When intermetallic MoRu3 (Imm2) is calculated with r2SCAN meta-GGA, the dip position in the reflection spectrum is 740 nm and the dip reflectance is 66 %. When orthorhombic CuFe2S3 is calculated with r2SCAN meta-GGA, the electron effective mass m* is 2.30 mₑ. When ordered Ga1.5Al0.5Br3 (Cmc2_1) is calculated with r2SCAN+rVV10, the average Bader volume of Ga is 25.9 Å³, the average Bader volume of Al is 5.4 Å³ and the average Bader volume of Br is 38.9 Å³. When the hafnium nitride Hf3N2 (P-3m1) is calculated with HSE06 hybrid DFT, the calculated band gap is 0.0 eV. We ran r2SCAN meta-GGA on Er3CuGeS7 (P6_3) and found that its bulk modulus divided by modulus of rigidity is 2.00, its longitudinal speed of sound is 4.35 km s⁻¹, its transverse elastic wave velocity vt is 2.38 km s⁻¹, its Debye-averaged speed of sound is 2.66 km s⁻¹, its Debye temperature θD is 291 K and its theoretical minimum κL is 0.69 W/mK. We ran r2SCAN meta-GGA on Ca2Os2Ge2C (C2/m) and found that its reflectance at a wavelength of 450 nm is 42 %, its reflectance at a wavelength of 550 nm is 40 %, its reflectance at a wavelength of 633 nm is 36 % and its reflectance at a wavelength of 650 nm is 36 %. When the barium strontium technetium nitride Ba2SrTc2N6 (C2/m) is calculated with r2SCAN meta-GGA, the r2SCAN Eg w/o SOC is 1.80 eV. When intermetallic YMgPtCu (F-43m) is calculated with r2SCAN meta-GGA, the avg. Bader charge (Y) is 1.68 e, the avg. Bader charge (Mg) is 1.55 e, the avg. Bader charge (Pt) is -2.29 e and the avg. Bader charge (Cu) is -0.95 e.